Simulation summary

* GaZnIrFe₂RuTi₂ [I2₁2₁2₁]: DFT-r2SCAN total magnetic moment per atom 0.3 μB per atom
* GaScMg [Pnma], (001) slab, 12.5 Å film: DFT-r2SCAN surface energy σ 1.4 J/m²
* ordered HgSe₀.₂₅Te₀.₇₅ [Pmn2₁], Cl atom occupying a Se lattice site, 1 in 4: PET-OMat-S (machine-learned potential) substitution energy E_sub -0.7 eV
* Pb₃SrTe₄ [Cmmm], neutral Te vacancy (next to 5 Pb and 1 Sr), 32-atom cell, from the pure elements: PET-OMat-S (machine-learned potential) formation energy 2.2 eV
* CuPd₂Ca₂ [Immm], neutral Pd vacancy, 30-atom cell: DFT-PBEsol near-Fermi-level density of states (DOS, window half-width ≈ 0.4 eV) 0.386 states/eV per atom
* ReSTe [P1̄], atomically thin sheet, 2 layers: HSEsol calculated lowest direct bandgap 1.580 eV
* RbSnCl3 [Amm2], (010) surface, 7.6 Å film: rev-vdW-DF2 (remark: doubtful: the cells may differ in a second way, such as a distortion that only some of them made, so their differences needn't come from the stated change) ionization energy 5.8 eV
* ordered RbGaSe₁.₅S₀.₅ [P1]: DFT-r2SCAN hole effective mass (harmonic mean over directions) 1.463 m0, VRH shear modulus G 7.48 GPa, polycrystalline Young's modulus (Hill) 19.38 GPa, ν_VRH 0.295, polycrystalline longitudinal sound velocity 2.597 km/s, polycrystalline transverse sound velocity 1.399 km/s
* Mg16O4AsS11 [Cm]: DFT-PBEsol calculated gap between the highest occupied and lowest unoccupied levels 0.481 eV
* ordered BaMg₂Sb₀.₅As₀.₅Bi [Cm]: DFT-r2SCAN (remark: doubtful) conduction-band effective mass 0.35 m0
* ReCl2Br2 [Immm]: DFT (LDA) highest spin moment of any atom 0.751 Bohr magnetons
* C15 Ir₂Sc, neutral Ir vacancy, 24-atom cell, Ir-rich: TPSS (remark: doubtful: it includes the strain energy of another functional's geometry) formation energy 2.1 eV
* Ni₄La₂MgGe₃ [P4̄m2], neutral La vacancy, 30-atom cell: BEEF-vdW near-Fermi-level density of states (DOS, window half-width ≈ 0.4 eV) 0.711 states/eV per atom
* Mg₆SiO₈ [Fm3̄m], Sb atom occupying a Mg lattice site, 1 in 12: PBEsol+D3 (remark: doubtful) total magnetic moment per cell 0.278 Bohr magnetons, highest spin moment of any atom 0.119 Bohr magnetons
* PdFeZr₂ [P4/mmm]: DFT-PBEsol formation energy from the elements -0.4 eV/atom
* SnZrSe₄, Sc atom occupying a Zr lattice site in a sheet, 1 in 4: DFT (LDA) calculated max. energy gap near E_F 0.436 eV, calculated gap between the highest occupied and lowest unoccupied levels 0.000 eV
* Zr3S2Se3Te [Cm]: rVV10 bulk elastic modulus 32 GPa
* SnAg₂LaGe [I4mm]: DFT-r2SCAN volume 23 Å³/atom
* Sb2SeTe2 [P21/m], sheet, 1 layer: HSE06+D3 cleavage energy 0.2 J/m²
* Ca₅Sr₄Ba₄ [P1̄], neutral antisite Sr on the Ca sublattice (next to 4 Ba and 8 Ca), 26-atom cell, from the pure elements: r2SCAN+SOC (remark: doubtful: it includes the strain energy of another functional's geometry) formation energy 0.0 eV
* CrNaSe₂ [R3m]: DFT-r2SCAN conduction-band effective mass 0.42 m0
* MgBe3Ge4P8 [C2]: DFT-PBEsol formation energy from the elements -0.2 eV/atom
* AgInSeTe [Cc]: DFT-PBEsol volume 30 Å³/atom
* Ta2Co [I4/mcm], Zr substituting for Ta, 1 in 16: rev-vdW-DF2 (remark: doubtful: it includes the strain energy of another functional's geometry) substitution energy E_sub 0.2 eV